DFT results

CHA-framework SiO₂ (3 Ge, Cu sited at Al) / the DFT code (rVV10) / E_b(CO) 135 kJ mol⁻¹ / E_b(N2) 60.3 kJ mol⁻¹ / E_b(CO2) 41.6 kJ mol⁻¹ / diameter of the largest free sphere (D_f) 3.1 Å